When monoclinic Pt₃CuB (#12) is calculated with DFT (r2SCAN), the B quadrupolar coupling magnitude is 0.341 MHz and the B NQR frequency ν_NQR (highest line) is 0.171 MHz. When MgPd14Au (Amm2) is calculated with DFT (r2SCAN), the Au quadrupolar coupling magnitude is 166 MHz and the Au NQR frequency ν_NQR (highest line) is 83.6 MHz. We ran DFT (r2SCAN) on cubic CaIrP (#198) and found that its Ir quadrupolar coupling magnitude is 582 MHz and its Ir NQR frequency ν_NQR (highest line) is 291 MHz. When La6IrSb2 (P-62m) is calculated with r2SCAN+rVV10, the Sb quadrupolar coupling magnitude is 19.0 MHz and the Sb NQR frequency ν_NQR (highest line) is 5.40 MHz. We ran DFT (r2SCAN) on tetragonal Mn₂Fe₂IrPtAl₂ (#115) and found that its Ir quadrupolar coupling magnitude is 184 MHz, its Ir NQR frequency ν_NQR (highest line) is 105 MHz, its principal EFG component Vzz at the Pt site is -10.5 ×10²¹ V/m² and its platinum electric field gradient (EFG) asymmetry parameter is 0.76. When monoclinic Na₂Au₂UTe₄ (#12) is calculated with r2SCAN+rVV10, the Au quadrupolar coupling magnitude is 94.3 MHz and the Au NQR frequency ν_NQR (highest line) is 47.9 MHz. We ran DFT (r2SCAN) on orthorhombic Ta₂IrB₂ (#71) and found that its Ir quadrupolar coupling magnitude is 164 MHz, its Ir NQR frequency ν_NQR (highest line) is 86.0 MHz and its boron electric field gradient (EFG) asymmetry parameter is 0.07. We ran r2SCAN+rVV10 on RbAuPuTe3 (Cmcm) and found that its Au quadrupolar coupling magnitude is 68.2 MHz and its Au NQR frequency ν_NQR (highest line) is 34.5 MHz. We ran r2SCAN+rVV10 on rhombohedral AuIrTe₂ (#166) and found that its Ir quadrupolar coupling magnitude is 323 MHz and its Ir NQR frequency ν_NQR (highest line) is 161 MHz. When triclinic TlAg₂OsCl₈ (#2) is calculated with r2SCAN+rVV10, the Os quadrupolar coupling magnitude is 125 MHz and the Os NQR frequency ν_NQR (highest line) is 65.9 MHz. When tetragonal BaAuIn₆ (#123) is calculated with DFT (r2SCAN), the Au quadrupolar coupling magnitude is 58.7 MHz and the Au NQR frequency ν_NQR (highest line) is 29.3 MHz. When tetragonal ScIr₄Ge₂ (#136) is calculated with DFT (r2SCAN), the Ir quadrupolar coupling magnitude is 271 MHz and the Ir NQR frequency ν_NQR (highest line) is 140 MHz.